{"compound": "ordered AuHgScTe₀.₅S₂.₅", "space_group": "P1", "method": "BEEF-vdW", "mean electron mass [electron masses]": 0.83}
{"compound": "BaAl₂S₂Se₂", "space_group": "Cccm", "method": "rMGGAC", "remark": "doubtful", "mean electron mass [electron masses]": 0.67}
{"compound": "BaSrAsBr", "space_group": "R3m", "method": "LDA", "mean electron mass [electron masses]": 0.54}
{"compound": "BiAlSb2S6", "space_group": "R3m", "method": "LDA", "remark": "doubtful: the gap is so narrow that the bands may be inverted", "mean electron mass [electron masses]": 0.24}
{"compound": "CaMg2AsP", "space_group": "P3m1", "system": "1 + 1 superlattice", "method": "MGGAC", "mean electron mass [electron masses]": 0.43}
{"compound": "ScGe₂SbSeS₄", "space_group": "Cm", "method": "r²SCAN+rVV10", "mean electron mass [electron masses]": 0.42}
{"compound": "Ga₂Al₄AsSb₅", "space_group": "P3m1", "method": "GGA-PBEsol", "remark": "doubtful: the gap is so narrow that the bands may be inverted", "mean electron mass [electron masses]": 0.05}
{"compound": "CsRb₂BiF₆", "space_group": "R3", "method": "GAM", "mean electron mass [electron masses]": 1.38}
{"compound": "Ca₂PtSe", "space_group": "R3̄m", "method": "GGA-PBEsol", "mean electron mass [electron masses]": 0.17}
{"compound": "K2HSI", "space_group": "P21/m", "method": "GGA-PBEsol", "mean electron mass [electron masses]": 0.35}
{"compound": "Cs₂HfBr₂I₄", "space_group": "C2/m", "method": "AM05", "remark": "doubtful", "mean electron mass [electron masses]": 1.24}
{"compound": "BaSrLaTaO₆", "space_group": "R3", "method": "r²SCAN", "mean electron mass [electron masses]": 0.86}
{"compound": "Li3LuSc2Te6", "space_group": "P-31m", "method": "GGA-PBEsol", "mean electron mass [electron masses]": 0.47}
{"compound": "CdHe₂TiF₆", "space_group": "Fm3̄m", "method": "r²SCAN", "remark": "doubtful", "mean electron mass [electron masses]": 9.02}
{"compound": "CuPF₆", "space_group": "Fm3̄m", "method": "optB88-vdW", "mean electron mass [electron masses]": 0.54}
{"compound": "CsRb₂Au₃P₂", "space_group": "R3̄m", "method": "HSE06", "mean electron mass [electron masses]": 0.34}
{"compound": "ordered In₀.₂₅Ga₀.₇₅Te₀.₂₅Se₀.₂₅S₀.₅", "space_group": "Cm", "method": "PBEsol+D3(BJ)", "mean electron mass [electron masses]": 0.11}
{"compound": "AgAl₃As₂Se₂", "space_group": "P4̄m2", "method": "r²SCAN+D3(BJ)-ATM", "mean electron mass [electron masses]": 0.17}
{"compound": "Cs₃FI₂", "space_group": "P3̄m1", "method": "r²SCAN", "mean electron mass [electron masses]": 0.40}
{"compound": "Cu₂HgBr₃I", "space_group": "P1", "method": "r²SCAN", "mean electron mass [electron masses]": 0.24}
{"compound": "Cs₂LiScCl₆", "space_group": "P3̄m1", "method": "r²SCAN", "mean electron mass [electron masses]": 3.25}
{"compound": "BaMgPtO₃", "space_group": "C2/m", "method": "vdW-DF2", "remark": "doubtful", "mean electron mass [electron masses]": 0.46}
{"compound": "Cs₂AlCl₅", "space_group": "P4/mmm", "method": "r²SCAN", "mean electron mass [electron masses]": 0.57}
{"compound": "Cu₃ScAl₂O₆", "space_group": "C2/m", "method": "HLE16", "mean electron mass [electron masses]": 0.64}